First-principles data

crystal & symmetry & system & method & isomer shift against Ir metal (Ir) [mm/s] \\
\hline
SrIr$_{2}$Zn & R-3m, no. 166 & Ir-193 Mossbauer data & r2SCAN & 1.11 \\
UIrB$_{3}$ & P6$_{3}$/mmc, no. 194 & Ir-193 Mossbauer data & r2SCAN & 0.16 \\
Y$_{2}$IrGa$_{6}$ & C2/m, no. 12 & Ir-193 Mossbauer data & r2SCAN & -0.31 \\
Ir$_{2}$ZrIn & I4/mmm, no. 139 & Ir-193 Mossbauer data & r2SCAN & -0.15 \\